Computed values

Formula, Symmetry, Case, Functional, Remark, Result
Au, Fm-3m, Fe on Au's site, PBEsol, this method missed its lab check, "defect relaxation volume -3.8 Å3; dE_f/dε for biaxial strain in the (111) plane, tension positive 26 meV/%; formation energy change per unit tensile strain under [100] uniaxial stress 3 meV/%"
cubic Co, Fm-3m, substitutional Ir dopant, RPBE, this method missed its lab check, "defect relaxation volume 4.5 Å3; dE_f/dε for biaxial strain in the (111) plane, tension positive -77 meV/%; formation energy change per unit tensile strain under [100] uniaxial stress -14 meV/%"
beta-SiC, -, "Rh at the Si position, ground-state structure at each charge state q", DD-r²SCAN, the spin is unsure; not checked against measurements, "relaxation volume for q = -1, EF at the VBM 6.3 Å3; relaxation volume in charge state -1 with the Fermi level at the conduction band minimum 6.6 Å3; lowest (most negative or least positive) strain derivative of the formation energy among defect orientations, (001) biaxial tension, charge state -1, Fermi level at the valence band maximum -192 meV/%; largest (most positive) strain derivative of the formation energy among defect orientations, (001) biaxial tension, charge state -1, Fermi level at the valence band maximum -89 meV/%; dE_f/dε for uniaxial stress ∥ [110] (ε > 0 in tension, q = -1, EF = E_VBM, min. over orientations) -102 meV/%; max ∂E_form/∂ε for [110] uniaxial stress, tension positive, maximum taken over orientations, charge state q = -1, εF = VBM -47 meV/%"
cubic Nb, Im-3m, substitutional P dopant, r2SCAN, -, defect relaxation volume (216-site supercell) -7.7 Å3; d_min(defect–Nb) 2.82 Å; Bader charge on the P point-defect atom -1.41 e
wurtzite GaN, -, "F at the N position, ground-state structure at each charge state q", DD-r²SCAN, not checked against measurements, "V_rel (q = 0) 5.4 Å3; biaxial strain coefficient of the formation energy, (001) plane, tensile strain positive, charge state q = 0 -48 meV/%; strain sensitivity of the defect formation energy under [100] uniaxial tensile stress, signed minimum over orientations (q = 0) -74 meV/%; rate of change of the formation energy with uniaxial-stress tensile strain along [100], q = 0, highest value over orientations 70 meV/%"
α-Al2O3, R-3c, "interstitial Ag, in the lowest form on its migration path", PBEsol, a rival form or path lies close; not checked against measurements, "relaxation volume for q = +1, EF at the VBM 22.1 Å3; relaxation volume in charge state +1 with the Fermi level at the conduction band minimum 30.3 Å3"
orthorhombic NiSi, Pnma, Ge at the Si position, PBEsol, not checked against measurements, "defect relaxation volume 2.6 Å3; dE_f/dε for biaxial strain in the (001) plane, tension positive -31 meV/%; formation energy change per unit tensile strain under [100] uniaxial stress -11 meV/%"
Ni2Al3, P-3m1, Al on Ni's site, r2SCAN, -, defect relaxation volume (135-site supercell) 8.8 Å3
wurtzite AlN, P63mc, "Ag at the Al position, ground-state structure at each charge state q", r2SCAN, not checked against measurements, "V_rel (q = 0) 8.8 Å3; biaxial strain coefficient of the formation energy, (001) plane, tensile strain positive, charge state q = 0 -197 meV/%; strain sensitivity of the defect formation energy under [100] uniaxial tensile stress, signed minimum over orientations (q = 0) -112 meV/%; rate of change of the formation energy with uniaxial-stress tensile strain along [100], q = 0, highest value over orientations -49 meV/%"
diamond cubic Si, -, "substitutional W dopant, ground-state structure at each charge state q", HSE06, -, "relaxation volume for q = -1, EF at the VBM 4.9 Å3; relaxation volume in charge state -1 with the Fermi level at the conduction band minimum 7.7 Å3; lowest (most negative or least positive) strain derivative of the formation energy among defect orientations, (001) biaxial tension, charge state -1, Fermi level at the valence band maximum -51 meV/%; largest (most positive) strain derivative of the formation energy among defect orientations, (001) biaxial tension, charge state -1, Fermi level at the valence band maximum -11 meV/%; dE_f/dε for uniaxial stress ∥ [110] (ε > 0 in tension, q = -1, EF = E_VBM, min. over orientations) -24 meV/%; max ∂E_form/∂ε for [110] uniaxial stress, tension positive, maximum taken over orientations, charge state q = -1, εF = VBM -5 meV/%"
monoclinic InGaZnO4, P2/m, "W–F defect pair (W_In–F_i), ordered-cation model, ground-state structure for each q", r2SCAN, not checked against measurements, "relaxation volume for q = +1, EF at the VBM 7.6 Å3; relaxation volume in charge state +1 with the Fermi level at the conduction band minimum 10.7 Å3"
periclase (MgO), -, "Li–vacancy defect pair (Li_Mg–V_Mg), ground-state structure at each charge state q", DD-r²SCAN, not checked against measurements, "relaxation volume for q = -1, EF at the VBM 2.6 Å3; relaxation volume in charge state -1 with the Fermi level at the conduction band minimum -7.8 Å3"
α-quartz SiO2, P3221, "interstitial Fe, in its lowest form at each charge", DD-r²SCAN, not checked against measurements, "relaxation volume for q = +1, EF at the VBM 12.5 Å3; relaxation volume in charge state +1 with the Fermi level at the conduction band minimum 33.1 Å3"
alpha-quartz GeO2, P3121, "Si on Ge's site, in its lowest form at each charge", r2SCAN, not checked against measurements, "V_rel (q = 0) -3.3 Å3; biaxial strain coefficient of the formation energy, (001) plane, tensile strain positive, charge state q = 0 4 meV/%; strain sensitivity of the defect formation energy under [100] uniaxial tensile stress, signed minimum over orientations (q = 0) -2 meV/%; rate of change of the formation energy with uniaxial-stress tensile strain along [100], q = 0, highest value over orientations 3 meV/%"
tetragonal WSi2, I4/mmm, Co at the W position, r2SCAN, it's magnetic in only some functionals, defect relaxation volume (225-site supercell) -2.9 Å3; d_min(defect–Si) 2.59 Å; Bader charge on the Co point-defect atom 0.02 e; Co defect site moment along the supercell's total magnetic moment 1.37 Bohr magnetons
zinc blende InP, -, "In vacancy, ground-state structure at each charge state q", r2SCAN, -, "relaxation volume for q = -3, EF at the VBM -20.3 Å3; relaxation volume in charge state -3 with the Fermi level at the conduction band minimum -61.4 Å3; biaxial strain coefficient of the formation energy ((001) plane, tensile strain positive) in charge state -3, Fermi energy at the valence-band maximum 79 meV/%; first derivative of the defect formation energy with respect to tensile strain, [110] uniaxial stress, q = -3, Fermi level pinned at the top of the valence band 39 meV/%"
θ-TaN, P-6m2, Si at the N position, r2SCAN, a doubtful electronic state; not checked against measurements, "defect relaxation volume 12.3 Å3; dE_f/dε for biaxial strain in the (001) plane, tension positive -444 meV/%; formation energy change per unit tensile strain under [100] uniaxial stress -157 meV/%"
ZB GaAs, -, "P at an interstitial site, at the lowest point of the migration energy curve", HSE06, a rival form or path lies close; the same calculation in r2SCAN missed its lab check, "relaxation volume for q = +1, EF at the VBM 25.8 Å3; relaxation volume in charge state +1 with the Fermi level at the conduction band minimum 44.5 Å3"
HfO2, Pca21, "interstitial Cu, in the lowest form on its migration path", PBEsol, not checked against measurements, "relaxation volume for q = +1, EF at the VBM 8.5 Å3; relaxation volume in charge state +1 with the Fermi level at the conduction band minimum 10.3 Å3"
wurtzite ZnO, P63mc, "Ga on Zn's site, in its lowest form at each charge", HSE06, not checked against measurements, "relaxation volume for q = +1, EF at the VBM 0.9 Å3; relaxation volume in charge state +1 with the Fermi level at the conduction band minimum 3.5 Å3; biaxial strain coefficient of the formation energy ((001) plane, tensile strain positive) in charge state +1, Fermi energy at the valence-band maximum -23 meV/%; first derivative of the defect formation energy with respect to tensile strain, [100] uniaxial stress, q = +1, Fermi level pinned at the top of the valence band -7 meV/%"
cubic GaP, F-43m, "Tl_Ga at the (110) APB, after shear displacement parallel to the boundary plane, starting from the ideal structure, defect charge q = 0", r²SCAN (VASP), -, relaxation volume far from the fault 11.6 Å3
cubic Ag, Fm-3m, substitutional Cr dopant, PBEsol, this method missed its lab check, "defect relaxation volume -1.0 Å3; dE_f/dε for biaxial strain in the (111) plane, tension positive 8 meV/%; formation energy change per unit tensile strain under [100] uniaxial stress 1 meV/%"
trigonal Pd2Al3, P-3m1, Cl at an interstitial site, r2SCAN, a host atom left its site as it relaxed, defect relaxation volume (180-site supercell) 16.1 Å3; d_min(defect–Al) 2.19 Å; Bader charge on the Cl point-defect atom -1.08 e
beta-Si3N4, -, "Cd at the Si position, ground-state structure at each charge state q", DD-r²SCAN, not checked against measurements, "relaxation volume for q = -2, EF at the VBM 15.9 Å3; relaxation volume in charge state -2 with the Fermi level at the conduction band minimum 11.4 Å3; biaxial strain coefficient of the formation energy ((001) plane, tensile strain positive) in charge state -2, Fermi energy at the valence-band maximum -376 meV/%; dE_f/dε for uniaxial stress ∥ [100] (ε > 0 in tension, q = -2, EF = E_VBM, min. over orientations) -158 meV/%; max ∂E_form/∂ε for [100] uniaxial stress, tension positive, maximum taken over orientations, charge state q = -2, εF = VBM -45 meV/%"
baddeleyite (ZrO2), -, "Ge–vacancy defect pair (Ge_Zr–V_O), ground-state structure at each charge state q", HSE06, not checked against measurements, "relaxation volume for q = +2, EF at the VBM -2.2 Å3; relaxation volume in charge state +2 with the Fermi level at the conduction band minimum -3.4 Å3; biaxial strain coefficient of the formation energy ((001) plane, tensile strain positive) in charge state +2, Fermi energy at the valence-band maximum 172 meV/%; first derivative of the defect formation energy with respect to tensile strain, [100] uniaxial stress, q = +2, Fermi level pinned at the top of the valence band 79 meV/%"
orthorhombic HfSi2, Cmcm, "Hf-on-Si antisite defect, Wyckoff multiplicity 4, site symmetry m2m, lowest such form found", r2SCAN, -, defect relaxation volume (108-site supercell) 12.5 Å3; Bader net charge of the hafnium atom in the antisite defect 0.89 e
HfZrO4, Pc, "C on O's site next to Si on Hf's site, an ordered alloy, in its lowest form at each charge", DD-r²SCAN, not checked against measurements, "relaxation volume for q = +1, EF at the VBM 3.9 Å3; relaxation volume in charge state +1 with the Fermi level at the conduction band minimum 6.1 Å3"
cubic In2O3, -, "In vacancy, ground-state structure at each charge state q", DD-r²SCAN, not checked against measurements, V_rel (q = 0) 2.6 Å3
hcp Ru, -, substitutional W dopant, RPBE, the same calculation in PBEsol missed its lab check, "defect relaxation volume 2.3 Å3; dE_f/dε for biaxial strain in the (001) plane, tension positive -54 meV/%; formation energy change per unit tensile strain under [100] uniaxial stress -20 meV/%"
hafnon (HfSiO4), -, "Mg at an interstitial site, at the lowest point of the migration energy curve", r2SCAN, not checked against measurements, "relaxation volume for q = +2, EF at the VBM 8.4 Å3; relaxation volume in charge state +2 with the Fermi level at the conduction band minimum 16.4 Å3"
Rh2Si, Pnma, "Cl on Rh's site, the 4c Rh site whose nearest neighbor is Si at 2.39 Å", r2SCAN, another form has nearly the same energy, "defect relaxation volume (192-site supercell) 7.8 Å3; d_min(defect–Si) 2.39 Å; Δr(Cl), displacement of the defect atom from the site centre 0.61 Å; Bader charge on the Cl point-defect atom -0.57 e"
cubic Y2O3, Ia-3, "vacancy–vacancy defect pair (V_O–V_Y), ground-state structure at each charge state q", HSE06, not checked against measurements, "relaxation volume for q = -1, EF at the VBM 7.5 Å3; relaxation volume in charge state -1 with the Fermi level at the conduction band minimum 2.9 Å3; lowest (most negative or least positive) strain derivative of the formation energy among defect orientations, (001) biaxial tension, charge state -1, Fermi level at the valence band maximum -95 meV/%; largest (most positive) strain derivative of the formation energy among defect orientations, (001) biaxial tension, charge state -1, Fermi level at the valence band maximum -57 meV/%; dE_f/dε for uniaxial stress ∥ [110] (ε > 0 in tension, q = -1, EF = E_VBM, min. over orientations) -72 meV/%; max ∂E_form/∂ε for [110] uniaxial stress, tension positive, maximum taken over orientations, charge state q = -1, εF = VBM 26 meV/%"